We ran rev-vdW-DF2 on Al(CH3)F/Rh(111) (remark: this method missed its lab check; some starts fell apart, so it may be short-lived) and found that its ΔE_form (ref. Al(s), CH4(g), HF(g), H2(g)) is -2.58 eV.
We ran rev-vdW-DF2 on Mo(OH) adsorbed on Mo/Si-terminated tetragonal MoSi2(110) (remark: this method missed its lab check) and found that its formation energy relative to Mo(s), H2O(g) and H2(g) is 0.41 eV.
When CO-precovered Ru(0001) (7.9 CO per nm²) with adsorbed CHC (simulation cell of 1.02 nm² in the surface plane) is calculated with rev-vdW-DF2 (remark: this method missed its lab check on clean surfaces), the ΔEf [CH4(g)/H2(g) reference] is 2.13 eV and the E_ads − E_ads(clean surface), positive if weaker is 0.29 eV.
We ran RPBE//rev-vdW-DF2 on CHCCC adsorbed on Mo(321) (remark: the same calculation in rev-vdW-DF2 missed its lab check) and found that its ΔEf [CH4(g)/H2(g) reference] is 5.04 eV.
We ran HSE06 hybrid DFT on the fluorine-on-oxygen substitutional defect in InGaZnO4 (amorphous, 3 K/ps cooling) (O site with d(O–Zn) = 1.98 Å and d(O–In) = 2.15, 2.17, 2.19 Å in the defect-free cell, εF at CBM, μ = ½E(F2) and ½E(O2)) (remark: a learned potential made the glass; not checked against measurements; one site in one model) and found that its energy required to form the defect in charge state +1 is -1.10 eV and its energy required to form the defect in charge state -1 is 1.34 eV.
We ran optB88-vdW//rev-vdW-DF2 on ScI adsorbed on Al/Sc-terminated Al3Sc(111) (remark: the same calculation in rev-vdW-DF2 missed its lab check) and found that its formation energy relative to Sc(s), HI(g) and H2(g) is -2.40 eV.
When an interstitial H2 in amorphous InGaZnO_x (In:Ga:Zn = 10:1:1) (void-adjacent sites (mean), Fermi energy at the CB minimum, w.r.t. H2 gas) is calculated with HSE06 hybrid DFT (remark: a learned potential made the glass; not checked against measurements), the formation energy of intact H2 in charge state 0 is 0.28 eV.
When SiFN(CH3)2 on δ-Ni2Si(100), Ni-terminated, in the b < a < c axis setting is calculated with RPBE//rev-vdW-DF2 (remark: the same calculation in rev-vdW-DF2 missed its lab check), the formation energy with respect to gaseous CH4, NH3, SiH4, HF and H2 is 0.13 eV.